| Formula | Space group | Case | Method | Remark | Result |
|---|---|---|---|---|---|
| polar orthorhombic HfO₂ (space group Pca2_1) with 6.25% of the cations replaced by La and 6.25% by Nb | - | (001) film with εxx = εyy = +2% in the film plane, one quasirandom Hf₂₈La₂Nb₂O₆₄ supercell, monodomain, index 1 for the long axis, index 3 for the polarization direction relative to fluorite | r2SCAN+rVV10 | not checked against measurements | stiffness matrix element C11 194 GPa; stiffness matrix element C22 354 GPa; stiffness matrix element C33 342 GPa; stiffness matrix element C23 105 GPa; stiffness matrix element C13 51 GPa; stiffness matrix element C12 55 GPa |
| reaction of adsorbed MoO₂Br₂ with adsorbed H to form adsorbed MoO₂Br and adsorbed HBr on the Si-terminated (110) facet of Mo₃Si | - | - | harmonic transition-state theory on RPBE//rev-vdW-DF2 | only an estimate, as no saddle converged | 200 °C forward rate constant per site at unit coverages, log10(k/s⁻¹) 2.6; 300 °C forward rate constant per site at unit coverages, log10(k/s⁻¹) 4.9; 400 °C forward rate constant per site at unit coverages, log10(k/s⁻¹) 6.4; log10 of the reverse rate constant in s⁻¹ at 300 °C, per site at unit coverages 8.6 |
| Co(0001) with 4.8 F per nm² on its terrace | - | etch step *CoF + *F → CoF2(g) (the Co is an adatom, and takes F from the terrace), 0.84 nm² cell | rev-vdW-DF2//r2SCAN+rVV10 | not checked against measurements; the initial surface has a lower form | reaction energy excluding product desorption -0.14 eV |
| an extra Pd atom in amorphous Ti37Al27C36 | - | relaxed from the largest voids, mean over sites | r2SCAN | this method missed its lab check; a learned potential made the glass; single hops understate the barrier to diffusion | lowest single-hop migration barrier 0.73 eV; solution energy at the easiest hop's saddle against bulk Pd -0.23 eV |
| clean Si(001)-(2×1) under −1.5% biaxial strain | - | reaction Sb (second layer) + Si (top layer) → Sb (top layer) + Si (second layer) (direct exchange between the top two layers; the two bonded atoms swap places directly, with no adatom or vacancy to help), in-plane supercell area 2.29 nm² | rev-vdW-DF2//r2SCAN+rVV10 | not checked against measurements | energy of the products relative to the reactants -1.21 eV |
| wurtzite-structure AlN containing 25 at.% magnesium and 12.5 at.% tantalum relative to total cations | - | (0001) growth plane, +3% biaxial strain, one quasi-random Al₃₀Mg₁₂Ta₆N₄₈ simulation cell, free of domain walls | r2SCAN+rVV10 | - | C33 at fixed internal atomic coordinates 354 GPa |
| Cl on S's site in free-standing monolayer 1T-ZrS2 | - | - | r2SCAN+rVV10 + SOC | a shallow level, mostly set by the cell's size; depends on the cell's size; such values missed their lab check | donor level (+/0) above Ev 1.29 eV; donor level (+/0) below Ec 0.20 eV; defect level ε(+1/0) with respect to the vacuum level -5.47 eV |
| H_i in amorphous InGaZnO₄ with a low mass density of 4.75 g/cm³ | - | 168-atom model no. 2 | HISS + transition-state theory with r2SCAN prefactors | a learned potential made the glass; the activation energy is too high, to judge by measurements | log10 D_eff [cm²/s] (T = 100 °C, EF = CBM, trapping at q = -1) -25.4; log10 D_eff [cm²/s] (T = 200 °C, EF = CBM, trapping at q = -1) -20.4; log10 D_eff [cm²/s] (T = 300 °C, EF = CBM, trapping at q = -1) -17.1; log10 D_eff [cm²/s] (T = 400 °C, EF = CBM, trapping at q = -1) -14.8 |
| gaseous BOCl2 | - | name: dichlorooxoboron | ωB97M-V without VV10//ωB97X-D3(BJ) | - | dipole moment μ 0.61 D |
| breakup of free Mo(CO)(PH₃)⁺ into the CO⁺ fragment ion and its neutral partner Mo(PH₃) | - | - | ωB97M-V//ωB97X-D3(BJ) | not checked against measurements; a species has a lower, rearranged form | energy of dissociation at 0 K 9.78 eV |
| reaction Mo(N(CH3)2)2* → Mo(N(CH3)2)* + N(CH3)2* on Si-terminated hexagonal MoSi2(10-11) | - | - | harmonic transition-state theory on r2SCAN+rVV10//rev-vdW-DF2 | the same calculation in rev-vdW-DF2 missed its lab check on barriers; only an estimate, as no saddle converged | log10(k1/s⁻¹), forward step, T = 200 °C 8.7; log10(k1/s⁻¹), forward step, T = 300 °C 9.5; log10(k1/s⁻¹), forward step, T = 400 °C 10.0; log10 of the reverse rate constant in s⁻¹ at 300 °C, per site at unit coverages 5.3 |
| clean Si(001)-2×1 | - | reaction H2O(g) → OH* + H* (dissociative adsorption) at the two atoms of one dimer (bare Si and bare Si), 2.36 nm² cell | transition-state theory on rev-vdW-DF2//r2SCAN+rVV10 | r2SCAN+rVV10 missed its lab check on barriers | log₁₀ of the rate of crossing the barrier from the gas, per free site, in s⁻¹, at p = 1 Torr and T = 600 °C 4.9; log₁₀ of the rate of crossing the barrier from the gas, per free site, in s⁻¹, at p = 1 Torr and T = 800 °C 4.5; log₁₀ of the rate of crossing the barrier from the gas, per free site, in s⁻¹, at p = 1 Torr and T = 1000 °C 4.2; log₁₀ of the first-order rate constant for reaction from the adsorbed state, in s⁻¹, at 400 °C 11.0; log₁₀ of the first-order rate constant for reaction from the adsorbed state, in s⁻¹, at 600 °C 11.3; log₁₀ of the first-order rate constant for reaction from the adsorbed state, in s⁻¹, at 800 °C 11.6 |
| h-BN | P6₃/mmc | chlorine substituting for nitrogen | r2SCAN+rVV10 | - | net atomic charge of Cl from Bader analysis, defect charge state +2 -0.77 e; net atomic charge of Cl from Bader analysis, defect charge state +1 -0.77 e; net atomic charge of Cl from Bader analysis, defect charge state 0 -0.73 e; net atomic charge of Cl from Bader analysis, defect charge state -2 -0.74 e |
| Mg-doped wurtzite ZnO with Mg on 50% of cation sites, filling adjacent (0001) planes one after another | - | σ = 0, Zn₂₄Mg₂₄O₄₈ supercell | HSE06 | the same calculation in r2SCAN+rVV10 missed its lab check | high-frequency dielectric constant perpendicular to the c axis 3.20; extraordinary component of the high-frequency dielectric tensor, E ∥ c 3.19 |
| transformation of NH₂OH plus Si(NH₂)₃(NHSiH₃) into Si(NH₂)₃(ONH₂) plus SiH₃(NH₂) under aqueous conditions | - | 1 M in pure H2O, no dissociation, no explicit solvent waters | DLPNO-CCSD(T)/CBS//B3LYP-D4 plus ωB97M-V/SMD solvation | checked against only a few measurements | free energy of reaction ΔGr (T = 25 °C) -26.0 kJ mol⁻¹ |
| β-phase Si₃N₄(0001) with surface group densities of 6.0 nm⁻² (NH₂) and 6.0 nm⁻² (NH) | - | reaction N-H* + N-SiH2Cl* → (N)2SiH2* + HCl (later ligand exchange; following N-H* + SiH2Cl2 → N-SiH2Cl* + HCl; the grafted Si is bonded to one NH of the surface), in-plane supercell area 1.50 nm² | ωB97M-V//r2SCAN+rVV10 | r2SCAN+rVV10 missed its lab check on barriers; may be largely strain; other bonds change too | reverse reaction barrier relative to the adsorbed product state 0.84 eV; energetic span of the reaction path, desorption included (largest rise from any state to a later one) 1.86 eV |
| Li₂PdSb | F4̄3m | after r2SCAN structural relaxation | HSE06 | - | areal ballistic conductance for transport normal to the (001) plane 0.624 ×10¹⁵ S/m²; areal ballistic conductance for transport normal to the (110) plane 0.632 ×10¹⁵ S/m²; areal ballistic conductance for transport normal to the (111) plane 0.660 ×10¹⁵ S/m² |
| gaseous Al2(C6H11O)2Cl4 in the saturated vapor over solid Al2(C6H11O)2Cl4 (C6H11O has SMILES [O-]C1CCCCC1) | - | molecular crystal, SG P1̄, 1 f.u./primitive cell | rev-vdW-DF2 | this method missed its lab check on differences between like compounds; melting and decomposition are ignored; this method overstates metal-organics' vapor pressures, on average over tenfold; this functional's sublimation energies depend on the pseudopotentials | yi at T_sat(1 Torr) 1 |
| orthorhombic Hf₀.₅Zr₀.₅O₂ sandwiched between W(001) electrodes | - | O atom (bonded to 1 Hf at 2.10 Å and 2 Zr at 2.12 to 2.17 Å; 3.9 Å into the orthorhombic Hf0.5Zr0.5O2 from the electrode's outer plane that the polarization points away from) in a stack | r2SCAN ΔSCF | atoms' shifts narrowly missed their lab check; one small model of the interface; the oxide's binding energies are probably too high | O 1s BE (vs. EF, calibrated to one measured line) 530.62 eV |
| F in place of O at the 180° domain wall on (100) in polar orthorhombic (Pca21) HfO2 | - | with the tetragonal pattern reversed and the polar layers in register, charge +1, defect at (0.25, 0.75, 0.25) of the non-polar parent's cell, 3-fold O site, one defect per 51 Å² of wall, wall moving with oxygen crossing the cation plane | PBEsol on r2SCAN+rVV10 geometries | not checked against measurements | Eb of the pristine domain wall (same wall area) 0.103 eV |
| bare Ru(0001) | - | inhibitor layer of 1-octanethiol (bound by OctSH → C8H17S* + ½ H2), 1.57 nm² cell | rev-vdW-DF2//r2SCAN+rVV10 | r2SCAN+rVV10 missed its lab check on layers' densities and losses | reaction energy per additional molecule on increasing the coverage from 3.8 to 4.4 nm⁻² -2.63 eV; reaction energy per additional molecule on increasing the coverage from 4.4 to 5.1 nm⁻² -1.98 eV; reaction energy per additional molecule on increasing the coverage from 5.1 to 5.7 nm⁻² -2.26 eV; reaction energy per additional molecule on increasing the coverage from 5.7 to 6.3 nm⁻² 0.97 eV |
| CH₂N(C)CHC* → CH₂NC* + CHC* step on the Ni-terminated (100) facet of δ-Ni₂Si, indexed with b < a < c | - | - | harmonic transition-state theory on optB88-vdW//rev-vdW-DF2 | the same calculation in rev-vdW-DF2 missed its lab check on barriers | log10(k1/s⁻¹), forward step, T = 200 °C 6.5; log10(k1/s⁻¹), forward step, T = 300 °C 7.7; log10(k1/s⁻¹), forward step, T = 400 °C 8.5; log10 of the reverse rate constant in s⁻¹ at 300 °C, per site at unit coverages -0.4 |
| gas-phase dissociative ionization e⁻ + ZrPhCl3 → ZrCl3⁺ + Ph + 2 e⁻ | - | - | r2SCAN-D4//ωB97X-D3(BJ) | not checked against measurements | thermochemical threshold at 0 K 11.03 eV |
| the reaction CH3CH* + O* → CH3C* + OH* on Mo(111) | - | - | r2SCAN+rVV10//rev-vdW-DF2 | the same calculation in rev-vdW-DF2 missed its lab check | ETS − EIS, with the reactants adsorbed separately as the initial state 0.74 eV |
| amorphous InGaZnO_x (In/Ga/Zn molar ratio 1/3/2) | - | O atom (bonded to 1 Ga and 2 Zn; 3.30 Å from the defect) at interstitial H (charge -1; as H on metal; nearest metals Zn at 1.7 Å, Zn at 1.7 Å, Zn at 2.4 Å, Zn at 3.1 Å and In at 3.1 Å) | HSE06 on r2SCAN geometries | such values missed their lab check; a learned potential made the glass; usually not the lowest form at this charge | ¹⁷O quadrupolar coupling constant C_Q 5.49 MHz |
| RuAl | Pm3̄m | random substitution of ruthenium by aluminum, Ru-site fraction 6%, overall site fraction 2.8/100, no phonons, direction-averaged | r2SCAN + Kubo-Greenwood on PBEsol geometries | not checked against measurements | ρ0 24.7 uOhm cm; ρ_res/c (c = defect concentration) 8.7 μΩ cm per % of sites |
| W | Im-3m | - | PBEsol + non-self-consistent spin-orbit coupling on rescaled r2SCAN geometries | not checked against measurements | bulk ballistic conductance per unit area along [001] at 300 K 0.890 ×10¹⁵ S/m² |
| AlF₂ adsorbed on the Al/Ir-terminated IrAl(110) surface | - | - | optB88-vdW//rev-vdW-DF2 | the same calculation in rev-vdW-DF2 missed its lab check | energy of formation from Al(s), HF(g) and H₂(g) -4.87 eV |
| Al2O3 on 4H-SiC(0001) | - | C dangling bond (backed by three Si) (charge 0; spin moment 1 μB; 1.1 Å into the 4H-SiC from the interface at the C face (000-1) of 4H-SiC; nearest its centre are C at 0.0 Å, Si at 1.8 Å and Si at 1.8 Å) in a stack | PBEsol on HSE06 geometries | atoms' shifts narrowly missed their lab check; one small model of the interface | initial-state contribution to the defect-induced C 1s binding-energy shift of an atom 0.0 Å from the defect's center 0.47 eV; defect-induced Si 2p core-level binding energy shift (initial-state approximation, mean of 2 atoms at 1.8 Å from the defect centre) -0.05 eV; initial-state contribution to the defect-induced Si 2p binding-energy shift of an atom 1.9 Å from the defect's center -0.01 eV; change in C 1s binding energy on introducing the defect (initial-state model, single atom, lower in value of 2 kinds of site 2.9 Å from the defect centre) 0.04 eV; defect-induced C 1s core-level binding energy shift (initial-state approximation, mean of 2 atoms at 2.9 Å from the defect centre, higher-valued of 2 groups there) 0.10 eV; defect-induced C 1s core-level binding energy shift (initial-state approximation, mean of 2 atoms at 3.0 Å from the defect centre) -0.02 eV |
| amorphous-Al₂O₃/SnO(001) stack | - | Al atom (bonded to 4 O at 1.75 to 1.88 Å and 1 Sn at 2.97 Å; 0.8 Å into the amorphous Al2O3 from the interface) in a stack | r2SCAN ΔSCF on HSE06+D3(BJ) geometries | atoms' shifts narrowly missed their lab check; one small model of the interface; the frozen core made Al's shifts 12% off in test molecules | Al 2p chemical shift from the average binding energy in the bulk-like region of the amorphous Al₂O₃ -0.86 eV |
| transition state of the gas-phase reaction Mo(MeCp)(CO)(NO) + Si(OH)2(OSiH3)2 → MoH(OSi(OH)(OSiH3)2)(MeCp)(CO)(NO) | - | singlet path; second reactant: a molecular model of a geminal silanol; surface modeled: silica | ωB97X-D3(BJ) | - | H-O distance (breaking bond) 1.39 Å; H-O Mayer bond order (breaking bond) 0.27; Mo-H distance (forming bond) 1.74 Å; Mayer bond order of the developing molybdenum–hydrogen bond 0.47; Mo-O distance (forming bond) 2.14 Å; Mayer bond order of the developing molybdenum–oxygen bond 0.43 |
| gaseous ZrCl4 | - | name: zirconium tetrachloride | ωB97M-V//ωB97X-D3(BJ) | - | cation relaxation energy (E_relaxed − E_neutral geometry) -0.71 eV; energy change of the anion on relaxation from the neutral geometry -0.57 eV |